Computed values

| crystal | space group | functional | bulk modulus [GPa] |
|---|---|---|---|
| Fe2TiV3(PO4)6 | P1 | r2SCAN+U | 144 |
| CuMgP<sub>4</sub>O<sub>12</sub> | #15 | r2SCAN meta-GGA | 67 |